PBE run on CrO2Cl2 (space group No. 42) finished: cell volume per atom = 33.0 Å³/atom
PBE run on NaSnP (space group No. 186) finished: cell volume per atom = 26.2 Å³/atom
r2SCAN+rVV10 run on Ba3MnFeO5(OH)2 (space group No. 1) finished: net magnetization = 0.00 Bohr magnetons per atom
r2SCAN+rVV10 run on Tc2OBr4Cl2 (space group No. 12) finished: cell volume per atom = 24.1 Å³/atom
derived from the RPA on formation and cohesion (on PBEsol's orbitals) run on Ba3Sc4O9 (space group No. 148) finished: formation energy per oxygen atom in the random phase approximation = -6.22 eV
r2SCAN+U run on Ba2CoRuO6 (space group No. 139) finished: largest atom-resolved magnetic moment = 2.72 Bohr magnetons, volume magnetization μ0M = 0.00 T, Fermi-level spin polarization magnitude = 0.0 %, ferromagnetic stabilization energy relative to the lowest competing magnetic order = -16 meV per magnetic atom
HSE06 run on LiSrI3 (space group No. 156) finished: theoretical energy band gap = 4.22 eV
r²SCAN run on TiVAl2 (space group No. 123) finished: shear modulus of elasticity = 79.3 GPa, E = 199 GPa
r²SCAN run on V3MoC4 (space group Pm-3m) finished: E_f = -0.36 eV/atom
r2SCAN+rVV10 run on Rb2BaCrI6 (space group No. 2) (remark: the magnetic order is undecided) finished: net magnetization = 0.00 Bohr magnetons per atom
PBE run on Ru3O5F (space group No. 31) finished: incompressibility = 228 GPa
HSE06 run on CsCaAlF6 (space group No. 216) finished: theoretical energy band gap = 9.43 eV